Nd$_2$InTe in Cmcm
functional: r²SCAN+rVV10
calculated density: 7.10 g/cm3
ΔE vs. competing phases: -11 meV/atom
electronic DOS g(E$_F$): 0.51 per eV per atom

AgGa$_5$Se$_8$ in P$\bar{4}$2m
functional: r²SCAN+rVV10
calculated density: 5.28 g/cm3
ΔE vs. competing phases: 6 meV/atom
atomisation energy per atom: 3.49 eV atom⁻¹

Hf$_2$Ti$_3$Ge$_4$ in P2$_1$/c
functional: r²SCAN+rVV10
calculated density: 8.78 g/cm3
ΔE vs. competing phases: -60 meV/atom
atomisation energy per atom: 5.78 eV atom⁻¹
electronic DOS g(E$_F$): 0.60 per eV per atom

PdAuPb in Cmcm
functional: DFT-r2SCAN
calculated density: 13.99 g/cm3
atomisation energy per atom: 3.60 eV atom⁻¹
electronic DOS g(E$_F$): 0.32 per eV per atom

cubic double perovskite Sr$_2$AlSbO$_6$
functional: DFT-r2SCAN
calculated density: 5.94 g/cm3
ΔE vs. competing phases: -28 meV/atom
atomisation energy per atom: 5.46 eV atom⁻¹

Ho5V2O12 in C2/m
functional: r²SCAN+rVV10
calculated density: 7.90 g/cm3
ΔE vs. competing phases: -6 meV/atom

TlPdF$_6$ in P$\bar{1}$
functional: r²SCAN+rVV10
calculated density: 6.47 g/cm3
ΔE vs. competing phases: 58 meV/atom
atomisation energy per atom: 3.24 eV atom⁻¹

Ag2MgGeS4 in I-4
functional: DFT-r2SCAN
calculated density: 4.09 g/cm3
ΔE vs. competing phases: 3 meV/atom
atomisation energy per atom: 3.55 eV atom⁻¹

Ni$_2$Al in P$\bar{3}$m1
functional: DFT-r2SCAN
calculated density: 7.12 g/cm3
ΔE vs. competing phases: 30 meV/atom
atomisation energy per atom: 4.78 eV atom⁻¹
electronic DOS g(E$_F$): 0.50 per eV per atom

Mg3ZnSe4 in Pmn21
functional: DFT-r2SCAN
calculated density: 3.71 g/cm3
ΔE vs. competing phases: 10 meV/atom
atomisation energy per atom: 3.40 eV atom⁻¹

6H-perovskite Ba$_3$MgSb$_2$O$_9$
functional: DFT-r2SCAN
calculated density: 6.36 g/cm3
ΔE vs. competing phases: -65 meV/atom
atomisation energy per atom: 5.10 eV atom⁻¹

Mn3IrGe in P213
functional: DFT-r2SCAN
calculated density: 9.73 g/cm3
ΔE vs. competing phases: -5 meV/atom
atomisation energy per atom: 4.47 eV atom⁻¹
electronic DOS g(E$_F$): 0.47 per eV per atom

ZrV$_2$Se$_4$ in Cm
functional: DFT-r2SCAN
calculated density: 5.71 g/cm3
ΔE vs. competing phases: -1 meV/atom
atomisation energy per atom: 4.87 eV atom⁻¹

CrP2O7 in P21
functional: r²SCAN+U
calculated density: 3.04 g/cm3
ΔE vs. competing phases: 24 meV/atom

Fe$_4$(P$_4$O$_{13}$)(PO$_4$)(P$_2$O$_7$) in P$\bar{1}$
functional: r²SCAN+U
calculated density: 3.09 g/cm3
ΔE vs. competing phases: 29 meV/atom

Ni6ZnSb in P-6m2
functional: DFT-r2SCAN
calculated density: 9.49 g/cm3
ΔE vs. competing phases: 24 meV/atom
atomisation energy per atom: 4.10 eV atom⁻¹
electronic DOS g(E$_F$): 0.63 per eV per atom

YNiZn in P-62m
functional: DFT-r2SCAN
calculated density: 6.69 g/cm3
ΔE vs. competing phases: 11 meV/atom
atomisation energy per atom: 3.83 eV atom⁻¹
electronic DOS g(E$_F$): 0.75 per eV per atom

Sr4BiTaV6O22 in P1
functional: DFT-r2SCAN
calculated density: 4.87 g/cm3
ΔE vs. competing phases: 51 meV/atom
atomisation energy per atom: 5.99 eV atom⁻¹

CaCu$_3$O$_4$ in Pm$\bar{3}$n
functional: r²SCAN+U
calculated density: 5.71 g/cm3
ΔE vs. competing phases: -10 meV/atom

Sr$_{13}$Mn$_8$O$_{30}$ in P$\bar{1}$
functional: r²SCAN+U
calculated density: 4.97 g/cm3
ΔE vs. competing phases: 47 meV/atom

Sc$_3$VO$_6$ in Ibca
functional: r²SCAN+U
calculated density: 4.06 g/cm3

ZnAlAsSe in R3m
functional: DFT-r2SCAN
calculated density: 4.49 g/cm3
ΔE vs. competing phases: 0 meV/atom
atomisation energy per atom: 3.35 eV atom⁻¹

Pt$_2$B in Pnnm
functional: DFT-r2SCAN
calculated density: 16.95 g/cm3
ΔE vs. competing phases: -42 meV/atom
atomisation energy per atom: 6.14 eV atom⁻¹
electronic DOS g(E$_F$): 0.20 per eV per atom

Zn$_2$TeS in I$\bar{4}$2d
functional: r²SCAN+rVV10
calculated density: 5.16 g/cm3
atomisation energy per atom: 2.95 eV atom⁻¹